Calculations on CaCu2 (space group Imma) with MACE-MPA-0 (machine-learned potential) (remark: without LO-TO splitting) yield a top optical phonon of 184 cm⁻¹. With DFT (PBEsol), we obtain for Ra2AuInO4 (space group P4/mmm) (+1.5% biaxial strain parallel to (110)) (remark: without LO-TO splitting) a top optical phonon of 605 cm⁻¹.